According to r²SCAN, S(Cl) in Rb2NbCl6 (space group Fm-3m) (1 in 24) has a DOS within ~0.4 eV of E_F of 0.696 states/eV per atom.
According to r²SCAN, V(N)^{×} in Sr3ZnN (space group Pm-3m) (35-atom cell) has a DOS within ~0.4 eV of E_F of 0.737 states/eV per atom.
According to HSE06, Ga substituting for Si in Pt3Si (space group Pnma) (1 in 8) has a DOS within ~0.4 eV of E_F of 0.215 states/eV per atom.
According to MS0, Ag8In2Ga (space group C2/m) has a DOS within ~0.4 eV of E_F of 0.271 states/eV per atom.
At the LDA level, P(Se) (site 1 of 4) in TaMoS2Se2 (space group P3m1) (1 in 12) shows a DOS within ~0.4 eV of E_F of 0.476 states/eV per atom.
At the r²SCAN level, V(Ru)^{×} in RuPdSi4 (space group R-3m) (24-atom cell) shows a DOS within ~0.4 eV of E_F of 0.329 states/eV per atom.
At the HSE06 level, Pd(Sb)^{×} (9-fold site) in SrPd6Sb4 (space group P-6m2) (33-atom cell) shows a DOS within ~0.4 eV of E_F of 0.395 states/eV per atom.
According to optB86b-vdW, V(Nb)^{×} (site 3 of 5) in Nb12Al3Sn (space group Pmmm) (32-atom cell) has a DOS within ~0.4 eV of E_F of 1.139 states/eV per atom.
According to GGA-PBEsol, Y5Mo2S12 (space group C2/m) (remark: doubtful: a missing or small moment may come from starting with too little spin, or none) has a DOS within ~0.4 eV of E_F of 0.319 states/eV per atom.
At the r2SCAN+SOC level, ZrPtSi (space group P63mc) shows a DOS within ~0.4 eV of E_F of 0.245 states/eV per atom.
At the HSE06 level, Fe2Co3PtNi2 (space group Cmmm) (remark: doubtful: the cell isn't fully relaxed) shows a DOS within ~0.4 eV of E_F of 0.326 states/eV per atom, a degree of spin polarisation around E_F of -44.29 % and a highest spin moment of any atom of 3.405 μ_B.
At the GGA-PBEsol level, Co substituting for Ga in Cr2GaC MAX phase (space group P63/mmc) (1 in 8) shows a DOS within ~0.4 eV of E_F of 0.897 states/eV per atom, a degree of spin polarisation around E_F of -5.08 %, a total magnetization of the cell of 2.656 μ_B and a highest spin moment of any atom of 1.360 μ_B.